DFT results

1. an O vacancy near the interface of SiO2 on Si(001) (model 3), 0.4 Å into the amorphous SiO2 from interface 1, at a site bonded to 2 Si: hybrid DFT (HSE06) (remark: one site in one model; one charge is only metastable; this method missed its lab check; includes rebonding) mass-weighted displacement ΔQ between charge states +2 and 0 10.6 amu^½ Å